Simulation summary

3C-GaP, Si(Ga) defect, +1 charge state, Td symmetry
functional: HSE06 at r²SCAN's lattice
⟨d(Si–P)⟩ (defect Si, 4 neighbors, 64-site cell, 1 k-point): 2.282 Å

ZB InP, Cd(In)–Si(In), q = 0, point group Cs
functional: r2SCAN
remark: further local modes may be missing
⟨d(Si–P)⟩ (defect Si, 4 neighbors, 64-site cell, 1 k-point): 2.311 Å
net integrated spin magnetization: 0 Bohr magnetons